Calculated properties

Calculations on cubic TaMoW2 (space group Fm-3m, #225) with PBEsol (remark: without LO-TO splitting) yield a highest zone-center phonon of 224 cm-1.

With DD-r2SCANH, we obtain for cubic LuSeCl (space group F-43m, #216) a theoretical band gap of 3.51 eV.

Calculations on trigonal TaNb2W3C3 (space group P3m1, #156) with PET-OMat-S (machine-learned potential) yield a lowest optical phonon at the zone centre (negative if imaginary) of 47.56 cm⁻¹.

With HISS, we obtain for Ir2ZnAl (space group I4/mmm) a volume of 13.2 Å³/atom.

Calculations on CrGaS3 (space group Cmc21) with optPBE-vdW yield a largest spin moment on one atom of 2.893 μB.

With r2SCAN, we obtain for Mg2CdZnSe3S (space group Cm) a static dielectric constant of 8.0.

With Stillinger-Weber (force field), we obtain for rhombohedral Zn2SeTe (space group R3m, #160) an energy relative to the P3m1 structure of 0.00 meV/atom.

With PBEsol, we obtain for tetragonal CaZn3O4 (space group P-4m2, #115) an elastic Debye temperature of 320.8 K.

With PBEsol, we obtain for SrLaO4 (space group Cm) a volume of 15.7 Å³/atom.

Calculations on Ba2LaSbO6 (space group Fm-3m) with DSH yield a theoretical band gap of 7.12 eV.

With vdW-DF-cx, we obtain for LaCl2I (space group R-3m) (remark: without LO-TO splitting) a highest zone-center phonon of 265 cm-1.

With HSE06, we obtain for LaNiSi (space group I41md) a formation energy of -0.75 eV/atom.

Calculations on CrB-type YGe (applied [010]–[100] shear of +3.6%) with HSE06 (remark: without LO-TO splitting) yield a highest zone-center phonon of 213 cm-1.

With HSE06, we obtain for hexagonal MoRu5 (space group P-62m, #189) a lowest optical phonon at the zone centre (negative if imaginary) of 160.0 cm⁻¹.

With vdW-DF3-opt2, we obtain for rhombohedral Pb2Zn3S3Se2 (space group R3m, #160) (lattice parameters set to Hg2Zn3S3Se2 values) a theoretical band gap of 0.61 eV.

With BEEF-vdW, we obtain for tetragonal YMn2Sn2 (space group I4/mmm, #139) (remark: not the ground state) a formation energy of -0.14 eV/atom.